Calculated properties

Formula & Space group & Method & Remark & Transverse elastic wave velocity in the polycrystal [km/s] & Debye temperature (elastic) [K] \\
\hline
Na2Sb2TeSe3 & Pm & PBEsol & - & 2.044 & 226.3 \\
Mg6SSe2Te3 & P-62m, #189 & PET-OMAD-S (machine-learned potential) & - & 2.389 & 281.4 \\
MnW3 & Fm-3m & SevenNet-0 (machine-learned potential) & - & 1.544 & 210.3 \\
As2Ga3InP2 & Pm, #6 & PBEsol & - & 2.890 & 338.2 \\
Cd4MgS3Se3Zn & Pm, #6 & MACE-MPA-0 (machine-learned potential) & - & 1.867 & 209.5 \\
Ag3Au2CuIn2 & Pmm2, #25 & PET-OMat-S (machine-learned potential) & - & 1.007 & 128.0 \\
ScGaIn2O6 & R3 & SevenNet-l3i5 (machine-learned potential) & - & 3.329 & 484.3 \\
C5Si6Sn & P31m, #157 & SevenNet-l3i5 (machine-learned potential) & - & 4.307 & 606.1 \\
CaF12Mg7O2 & Pm, #6 & SevenNet-0 (machine-learned potential) & - & 3.685 & 542.8 \\
Ba6SiGeO10 & I-42m & rigid-ion Morse (force field) & - & 2.477 & 316.7 \\
As4GeMg2Si & I-4, #82 & r2SCAN & - & 2.825 & 325.3 \\
Ba4ICl7 & Pm & r2SCAN & - & 1.769 & 187.8 \\
Cs2PdPt2S4 & C2/m & PBEsol & - & 1.261 & 141.3 \\
MgO8Rh4Zn & F-43m, #216 & MACE-MPA-0 (machine-learned potential) & - & 2.511 & 373.1 \\
CuAu-ordered In0.5Ga0.5P & P-4m2, #115 & LDA & - & 3.043 & 358.8 \\
NaLi3I4 & Pm-3m & PBEsol & - & 1.761 & 192.2 \\
Na2NbO6Sb & R3, #146 & PBE & - & 2.837 & 395.9 \\
N4NbO2Sc2Ta & Amm2, #38 & PBE & - & 2.823 & 372.7 \\
BaSrZrTiO6 & F-43m & r2SCAN & - & 4.285 & 596.4 \\
NaLi2Sc3N3Cl3 & Cm & PET-MAD-S 1.6 (machine-learned potential) & - & 3.796 & 510.5 \\
SnGe3SeSTe2 & Pm & PBE & - & 1.726 & 190.4 \\
PdPt3Se8 & R-3 & MACE-MPA-0 (machine-learned potential) & - & 1.785 & 220.1 \\
N2OTiZr & Cc, #9 & PBE & - & 4.076 & 595.5 \\
ordered AlP0.6As0.4 & R3m, #160 & PBEsol & - & 3.839 & 458.2 \\
GeHgSe2 & Pmn2_1, #31 & PBE & doubtful: it relaxed to a cell whose proportions differ from the given one's by over 8% & 1.500 & 165.2 \\
SSb4SeTe4 & Pm, #6 & PET-MAD-S 1.6 (machine-learned potential) & - & 1.443 & 149.8 \\
Lu3Ni4Sb4Y & P-43m, #215 & PBEsol & - & 2.678 & 326.4 \\
Y2InCu3O6 & C2/m & SevenNet-0+D3(BJ) (machine-learned potential) & - & 1.829 & 251.3 \\
Mg3N8Si4Zn & P1, #1 & PET-MAD-S 1.6 (machine-learned potential) & - & 5.616 & 845.7 \\
CoFeNi2 & P4/mmm, #123 & PET-OMat-S (machine-learned potential) & - & 3.238 & 483.5 \\
PdCdHgAl & Pm & MACE-MPA-0 (machine-learned potential) & - & 1.309 & 162.6 \\
CoMgO6Ti2 & R3, #146 & PET-OMat-S (machine-learned potential) & - & 4.110 & 623.5 \\